Calculated properties

UOICl in #160 / HSE06 / computed 1L band gap: 1.96 eV
NiGdGe3(010) surface in #65, 2 Ge termination above Ni / r2SCAN / work function: 5.24 eV
Ba2ZnGe2O7 in P-421m, F on O's site, site 8f at 0.08 0.18 0.81 / r2SCAN with HSE06 band edges / emission bandwidth at room temperature for hole capture by a center of charge -1: 0.67 eV
Ba2ZnSe3 in Pnma, (001) surface, ending in Zn over Se, from the bulk band edges / r2SCAN+rVV10 / valence band maximum below the vacuum level: 5.50 eV
MgCaBaAsP in #36, vacant As site (Va(As)) / HSE06 (remark: further charges may be stable) / (+/2+) charge transition level above the VBM: 0.47 eV / (+/2+) charge transition level below the CBM: 0.84 eV / (0/+) charge transition level above the VBM: 1.29 eV / (0/+) charge transition level below the CBM: 0.02 eV
Ir2Tm(311) surface in #227, Tm termination above 3 Ir and, on the other side, Ir termination above Tm / r2SCAN / mean specific surface energy: 2.21 J/m² / isotropic part of the mean tensile surface stress: 2.7 N/m
Ru3TiBa4O12(01-12) surface in #166, BaO2 termination above O / r2SCAN / work function: 3.71 eV
Fe2P-type Mn2P(11-21) surface in #189, MnP termination above Mn / r2SCAN / work function: 4.17 eV
C6H7BrN2O3Pb in P21/c, (001) surface, ending in H over 2 H (out of H2N), N (out of H2N), C and C / r2SCAN+rVV10 / outward relaxation of surface H atoms relative to the slab center: -0.28 angstrom
spinel Rh2ZnO4, neutral vacant O site (Va(O)), O-rich limit / r2SCAN / ΔEf without atomic relaxation: 3.67 eV / variation of the total magnetic moment: 0.0 μ_B
InPbAg2Br8 in #10 / r2SCAN+rVV10 / dNN(In–Br): 2.68 angstrom / dNN(Ag–Br): 2.69 angstrom / dNN(Pb–Br): 2.92 angstrom
o-HfO2 in #29, defect pair of a substitutional Ta impurity at the Hf site and a substitutional Mg impurity at the Hf site (Ta(Hf)–Mg(Hf)) / PBE0 (remark: the host may rearrange around Mg_Hf–Ta_Hf(+2); a lower state of Mg_Hf–Ta_Hf(+2) may be missing; the host may rearrange around Mg_Hf(+1)) / Eb for (Mg(Hf)–Ta(Hf))²⁺ from Mg(Hf)⁺ + Ta(Hf)⁺ (isolated defects minus complex): 0.52 eV
In2Rh3S2 in #166, paired In-on-Rh and Rh-on-In antisites, charge: 0 / r2SCAN / total energy change on exchanging the positions of two nearby atoms: 3.29 eV
V2O5(001) surface in #12, O termination above V, from the bulk band edges / r2SCAN+rVV10 / E_vac − E_CBM: 6.84 eV; vs experiment: V2O5 (Pmmn): electron affinity 6.46 eV
TaInS2(10-12) surface in #187, a half-occupied layer of S termination above In and, on the other side, a half-occupied layer of S termination above TaS / r2SCAN / mean specific surface energy: 0.72 J/m² / isotropic part of the mean tensile surface stress: 0.7 N/m
TiZr3Pb4O12(010) surface in #6, a half-occupied layer of O termination above PbZrO, from the bulk band edges / r2SCAN / E_vac − E_CBM: 3.15 eV
GaPoBr in #14, substitutional Ni impurity at the Ga site (Ni(Ga)) / HSE06 / (0/+) charge transition level above the VBM: 0.09 eV / (0/+) charge transition level below the CBM: 2.11 eV / (−/0) charge transition level above the VBM: 0.59 eV / (−/0) charge transition level below the CBM: 1.60 eV
Cr4CoNiS8(110) surface in #216, 2 S termination above 2 Cr, from the bulk band edges / r2SCAN / E_vac − E_CBM: 5.63 eV
K3Os(SO2)(CN)4·H2O(010) surface in #2, ONH termination above H, from the bulk band edges / r2SCAN+rVV10 / E_vac − E_CBM: 3.07 eV
Ti8ON4 in P-4m2, (001) surface, ending in Ti2N over Ti / r2SCAN / work function: 3.54 eV
AlGaCu2Te4 in #82, vacant Ga site (Va(Ga)) / r2SCAN+rVV10 with HSE06 band edges (remark: further charges may be stable) / number of unpaired electrons in the 0 charge state: 1 / number of unpaired electrons in the -2 charge state: 1 / number of unpaired electrons in the -3 charge state: 0.00
NaInSnS4 in I-4, Sn on In's site, in the growth that favours it most / r2SCAN+rVV10 with HSE06 band edges / defect formation energy at the valence band maximum (q = +1): -1.78 eV / defect formation energy at the valence band maximum (q = -1): 2.80 eV
ThTe in Pm-3m, (100) surface, ending in half a plane of Te over Th / r2SCAN+rVV10 / mean tensile surface stress (τ11 + τ22)/2: 2.2 N/m
sapphire (Al2O3), defect pair of a substitutional Si impurity at the Al site and a substitutional Cl impurity at the O site (Si(Al)–Cl(O)) / HSE06 (remark: Cl_O–Si_Al(-2) has rearranged away from the named sites; the host may rearrange around Cl_O–Si_Al(-2); shallow levels aren't counted) / lowest stable charge state: -2 e